DFT (r2SCAN) run on tetragonal Ta4PdSi [P4/mcc, #124] finished: theoretical density = 14.28 g/cm^3, formation energy with respect to competing phases = 111 meV/atom, cohesive energy per atom = 7.10 eV atom⁻¹, DOS at the Fermi level = 0.96 per eV per atom
PBEsol+DMFT at 600 K with U = 8 eV, paramagnetic run on tetragonal spinel MnV2O4 [I4_1/a, #88], u: 8.0, double counting: following, kelvin: 600 finished: energy gap from paramagnetic DMFT = 1.5 eV, maximum persistent local magnetic moment along one axis in the paramagnetic state (DMFT) = 4.8 μB, max. local √⟨m_z²⟩ (DMFT) = 4.86 μB
DFT (r2SCAN) run on hexagonal Be5CN2 [P6_3mc, #186] finished: theoretical density = 2.58 g/cm^3, cohesive energy per atom = 5.31 eV atom⁻¹
DFT (r2SCAN) run on hexagonal KLa2Pt3As3 [P-6m2, #187] finished: magnetization M = 0.0 μ_B/atom
r²SCAN+U run on rhombohedral NiV2F12 [R-3, #148] (remark: the magnetic order is undecided) finished: largest site-resolved magnetic moment = 1.76 μB, magnetisation μ0M = 0.00 T, energetic preference for ferromagnetism over the lowest-lying alternative ordering = -0.3 meV per magnetic atom
r²SCAN+U run on monoclinic NaVWSbO8 [P2, #3] (remark: the magnetic order is undecided) finished: largest site-resolved magnetic moment = 0.77 μB, magnetisation μ0M = 0.09 T, energetic preference for ferromagnetism over the lowest-lying alternative ordering = -0.1 meV per magnetic atom
r²SCAN+rVV10 run on monoclinic La2(CN2)3 [C2/m, #12] finished: K0 = 92 GPa
DFT (r2SCAN) run on tetragonal Zr2Rh2PbBi [P-4m2, #115] finished: cell volume per atom = 22 Å³/atom
r²SCAN+rVV10 run on TlEuCl3 [R-3c] finished: formation energy = -2.1 eV atom⁻¹
r²SCAN+rVV10 run on CsRbH2 [P4/mmm] finished: formation energy = -0.3 eV atom⁻¹
r²SCANh run on tetragonal B2PN [I-42d, #122] finished: calculated minimum vertical gap between the valence and conduction bands = 3.33 eV, theoretical density = 3.24 g/cm^3, formation energy with respect to competing phases = 477 meV/atom
hybrid DFT (HSE06) run on monoclinic CsAuS3 [C2/c, #15] finished: calculated energy gap = 1.6 eV
r²SCAN+rVV10 run on cubic Cs2PoI6 [Fm-3m, #225] finished: formation energy = -1.0 eV atom⁻¹
hybrid DFT (HSE06) run on Cs2AgAsI6 [Fm-3m] finished: calculated minimum vertical gap between the valence and conduction bands = 1.77 eV
r²SCAN+D4 run on tolbachite (CuCl2) finished: theoretical density = 3.44 g/cm^3, formation energy with respect to competing phases = -154 meV/atom [expt.: density 3.386 g/cm³ (anhydrous)]
r²SCAN+U run on tetragonal Yb2VO4 [I4_1/acd, #142] finished: formation energy = -3.1 eV atom⁻¹